With DFT-HSE06, we obtain for triclinic TaMoO4 [No. 2] a ΔEf of -2.43 eV per atom.
Calculations on tetragonal Rb3Li2GaMo4O16 [No. 122] with r2SCAN+U yield a ΔEf of -2.16 eV per atom.